With rev-vdW-DF2, we obtain for Ru(PF3)4 on Al/Ru-terminated RuAl(110) (remark: some starts fell apart, so it may be short-lived) a shortest bond from adsorbate Ru to surface Ru of 2.74 Å, a shortest bond from adsorbate Ru to surface Al of 2.85 Å, a shortest bond from adsorbate P to surface Ru of 2.28 Å, a shortest bond from adsorbate F to surface Ru of 2.18 Å, a longest Ru-P bond length within the adsorbate of 2.43 Å and a longest F-P bond length within the adsorbate of 1.82 Å.